DFT results

crystal, symmetry, functional, remark, ΔH_mix relative to TiNi2Al5 (I4/mmm) and TiCo2Al5 (I4/mmm) [meV/atom]
Ti2Co3NiAl10, Amm2, rVV10, doubtful: it includes the strain energy of another functional's geometry, -0.729
Al5CoNiTi, I4mm, MACE-MPA-0 (machine-learned potential), -, -1.887